First-principles data

The (001) face of Ge$_{2}$Hf$_{3}$Ni (space group Pnma) (10.2 Å film) was studied in r2SCAN+rVV10, where its N(E) within ~0.2 eV of E$_{F}$ equals 0.612 states/eV per atom.
Within r²SCAN, the (010) face of Au$_{2}$Bi$_{2}$Ge (space group P$\bar{1}$) (18.0 Å film) is found to have a N(E) within ~0.2 eV of E$_{F}$ of 0.353 states/eV per atom.
Within r²SCAN, Hf2ZrN (space group Cmmm) is found to have a N(E) within ~0.2 eV of E$_{F}$ of 0.420 states/eV per atom and an average v$_{F}$ of 4.301 10⁵ m/s.
The (100) surface of YIrPtSi2 (space group P4/nmm) (10.2 Å film) was studied in PBEsol, where its N(E) within ~0.2 eV of E$_{F}$ equals 0.505 states/eV per atom.
The (100) face of BiCuO$_{3}$ (space group Pnma) (6.6 Å film) was studied in r²SCAN, where its N(E) within ~0.2 eV of E$_{F}$ equals 0.524 states/eV per atom.
Within r2SCAN+rVV10, Ni$_{5}$Sc$_{4}$Sr (space group P4/mmm) is found to have a N(E) within ~0.2 eV of E$_{F}$ of 0.612 states/eV per atom.
Within HSE12s, a film with its surfaces parallel to the (10$\bar{1}$0) planes of Ca$_{2}$InPd$_{4}$Sn (about 8 Å thick, with Mg for the outermost Ca) is found to have a N(E) within ~0.2 eV of E$_{F}$ of 0.366 states/eV per atom.
The (110) face of Heusler Co$_{2}$GaMn (space group Fm$\bar{3}$m) (8.0 Å film) was studied in rSCAN, where its N(E) within ~0.2 eV of E$_{F}$ equals 0.755 states/eV per atom, its spin polarization ratio near the Fermi energy equals -27.07 % and its highest spin magnetic moment among all atomic sites equals 3.470 Bohr magnetons.
Within HSE06, the (11-20) surface of CoNiCu2 (space group P-6m2) (6.2 Å film) (remark: doubtful: the cells may be in different spin or electronic states, so their differences needn't come from the stated change) is found to have a N(E) within ~0.2 eV of E$_{F}$ of 0.285 states/eV per atom, a spin polarization ratio near the Fermi energy of -16.90 % and a highest spin magnetic moment among all atomic sites of 2.087 Bohr magnetons.
Within HSE06, the (100) face of AgF$_{5}$Fr (space group C2/m) (8.9 Å film) is found to have a N(E) within ~0.2 eV of E$_{F}$ of 0.060 states/eV per atom.
Within mBEEF, the (010) face of Hf$_{6}$In$_{5}$Sb (space group Cmmm) (13.2 Å film) is found to have a N(E) within ~0.2 eV of E$_{F}$ of 0.667 states/eV per atom.
A (010) film of Hf3Pd2NiGaAl2 (about 12 Å thick ({10-10} on the underlying hexagonal axes), with Pt for the outermost Pd) was studied in HSE06, where its N(E) within ~0.2 eV of E$_{F}$ equals 0.372 states/eV per atom.